Calculated properties

* hexagonal Laves phase Os2Y: DFT (r2SCAN) volumetric mass density 14.54 g/cm3, energy above the lowest-energy combination of other phases -212 meV per atom, cohesive energy of the solid 7.12 eV atom⁻¹, electronic DOS g(E_F) 1.00 per eV per atom
* RaCsI3 (space group No. 62): DFT (PBE) volumetric mass density 4.12 g/cm3, cohesive energy of the solid 2.88 eV atom⁻¹
* Zn2(PO4)(OH) (space group P-1): r2SCAN+D4 volumetric mass density 4.21 g/cm3, energy above the lowest-energy combination of other phases -19 meV per atom; vs expt.: density 4.14 g/cm³ (tarbuttite)
* HgLa2Sb4 (space group No. 115): DFT (r2SCAN) volumetric mass density 7.52 g/cm3, energy above the lowest-energy combination of other phases 3 meV per atom, cohesive energy of the solid 3.53 eV atom⁻¹, electronic DOS g(E_F) 0.36 per eV per atom
* LuTaO4 (lutetium orthotantalate) (space group No. 4): DFT (r2SCAN) volumetric mass density 10.33 g/cm3, energy above the lowest-energy combination of other phases 60 meV per atom, cohesive energy of the solid 7.36 eV atom⁻¹; vs expt.: LuTaO4 (phase not stated): density 9.75 g/cm³
* V7K4O16 (space group No. 8): r2SCAN+U volumetric mass density 2.57 g/cm3, energy above the lowest-energy combination of other phases 84 meV per atom
* W3O8Cl2 (space group No. 168): DFT (r2SCAN) volumetric mass density 4.08 g/cm3, cohesive energy of the solid 5.87 eV atom⁻¹
* BaLiSb (space group No. 194): r2SCAN+rVV10 volumetric mass density 4.66 g/cm3, energy above the lowest-energy combination of other phases -70 meV per atom, cohesive energy of the solid 3.36 eV atom⁻¹
* OsUSi (space group No. 62): DFT (r2SCAN) volumetric mass density 14.05 g/cm3, energy above the lowest-energy combination of other phases 52 meV per atom, cohesive energy of the solid 6.61 eV atom⁻¹, electronic DOS g(E_F) 0.76 per eV per atom
* delafossite-type copper tantalum nitride: r2SCAN+rVV10 volumetric mass density 9.21 g/cm3, energy above the lowest-energy combination of other phases 145 meV per atom, cohesive energy of the solid 6.25 eV atom⁻¹
* Al2MgTe2Br2 (space group No. 156): r2SCAN+rVV10 volumetric mass density 3.95 g/cm3, energy above the lowest-energy combination of other phases 17 meV per atom, cohesive energy of the solid 3.44 eV atom⁻¹
* C5H2NCl5 (space group No. 1): r2SCAN+D4 volumetric mass density 1.78 g/cm3, energy above the lowest-energy combination of other phases 202 meV per atom
* CoCs2O3 (space group No. 63): r2SCAN+U+rVV10 volumetric mass density 4.73 g/cm3, energy above the lowest-energy combination of other phases 25 meV per atom
* Pb5Ba3 (space group No. 63): DFT (PBE) volumetric mass density 7.92 g/cm3, energy above the lowest-energy combination of other phases -17 meV per atom, cohesive energy of the solid 3.07 eV atom⁻¹, electronic DOS g(E_F) 0.55 per eV per atom; vs expt.: density 8.39 g/cm³ (Pu3Pd5 type, X-ray diffraction)
* ThIrSb (space group F-43m): DFT (PBE) volumetric mass density 11.76 g/cm3, energy above the lowest-energy combination of other phases -24 meV per atom, cohesive energy of the solid 6.35 eV atom⁻¹
* CuTmO3 (space group No. 194): DFT (r2SCAN) volumetric mass density 7.92 g/cm3, energy above the lowest-energy combination of other phases 70 meV per atom, electronic DOS g(E_F) 0.17 per eV per atom
* Be3Ni6W2 (space group No. 139): DFT (r2SCAN) volumetric mass density 10.78 g/cm3, energy above the lowest-energy combination of other phases 61 meV per atom, cohesive energy of the solid 5.24 eV atom⁻¹, electronic DOS g(E_F) 0.57 per eV per atom
* Be2CoV (space group No. 139): DFT (r2SCAN) volumetric mass density 5.43 g/cm3, cohesive energy of the solid 4.34 eV atom⁻¹, electronic DOS g(E_F) 0.56 per eV per atom
* Zr3N3ICl3 (space group No. 12): r2SCAN+rVV10 volumetric mass density 4.08 g/cm3, energy above the lowest-energy combination of other phases 34 meV per atom, cohesive energy of the solid 5.71 eV atom⁻¹
* GaZnCsAs2 (space group No. 119): r2SCAN+rVV10 volumetric mass density 5.42 g/cm3, energy above the lowest-energy combination of other phases -3 meV per atom, cohesive energy of the solid 2.85 eV atom⁻¹
* Be3P2 (triberyllium diphosphide) (space group No. 137): DFT (r2SCAN) volumetric mass density 2.24 g/cm3, energy above the lowest-energy combination of other phases -91 meV per atom, cohesive energy of the solid 3.97 eV atom⁻¹; vs expt.: Be3P2 (cubic, Ia-3): density 2.24 g/cm³ (298 K)
* Ca2Sc2CSb2 (space group I4/mmm): r2SCAN+rVV10 volumetric mass density 4.34 g/cm3, cohesive energy of the solid 4.87 eV atom⁻¹, electronic DOS g(E_F) 0.023 per eV per atom
* Ni2TiZrSi2 (space group No. 31): DFT (PBE) volumetric mass density 6.10 g/cm3, energy above the lowest-energy combination of other phases 16 meV per atom, cohesive energy of the solid 5.89 eV atom⁻¹, electronic DOS g(E_F) 0.15 per eV per atom
* Al4GaZnFe2 (space group No. 58): DFT (r2SCAN) volumetric mass density 4.78 g/cm3, energy above the lowest-energy combination of other phases 54 meV per atom, cohesive energy of the solid 3.64 eV atom⁻¹, electronic DOS g(E_F) 0.10 per eV per atom
* LiKTe (space group No. 129): DFT (PBE) volumetric mass density 3.16 g/cm3, energy above the lowest-energy combination of other phases -46 meV per atom, cohesive energy of the solid 2.72 eV atom⁻¹
* YFe4Si4 (space group P4/nmm), no spin: DFT (r2SCAN) volumetric mass density 6.19 g/cm3, cohesive energy of the solid 5.01 eV atom⁻¹, electronic DOS g(E_F) 0.548 per eV per atom
* Ba2NiSnO6 (space group Fm-3m): DFT (r2SCAN) volumetric mass density 6.73 g/cm3, cohesive energy of the solid 4.86 eV atom⁻¹
* V2Cr3TlSe8 (space group No. 12): DFT (r2SCAN) volumetric mass density 6.07 g/cm3, energy above the lowest-energy combination of other phases 14 meV per atom, cohesive energy of the solid 3.87 eV atom⁻¹, electronic DOS g(E_F) 0.18 per eV per atom
* BiCuCr2O6 (space group Imm2): DFT (r2SCAN) volumetric mass density 7.50 g/cm3, energy above the lowest-energy combination of other phases 64 meV per atom, cohesive energy of the solid 4.72 eV atom⁻¹, electronic DOS g(E_F) 0.28 per eV per atom
* Ni2Rb2Cs5F11 (space group No. 107): r2SCAN+U volumetric mass density 4.79 g/cm3, energy above the lowest-energy combination of other phases 11 meV per atom
* Ir2Rh3La (space group No. 191), spin-unpolarized: DFT (r2SCAN) volumetric mass density 13.15 g/cm3, cohesive energy of the solid 6.01 eV atom⁻¹, electronic DOS g(E_F) 1.42 per eV per atom
* TaCoBa2O6 (space group No. 139): r2SCAN+U volumetric mass density 7.61 g/cm3